Compound & Space group & Case & Theory & Remark & Substitution energy [eV] \\
\hline
In$_{3}$GaAs$_{3}$Bi & Amm2, No. 38 & silicon on the arsenic site (next to 2 Ga and 2 In), 1 out of 12 & PET-OMat-S (machine-learned potential) & - & 0.89 \\
NbWS$_{4}$ & P$\bar{6}$m2, No. 187 & antimony on the niobium site, 1 out of 4 & PET-OMat-S (machine-learned potential) & doubtful: it includes the strain energy of another functional's geometry & 4.88 \\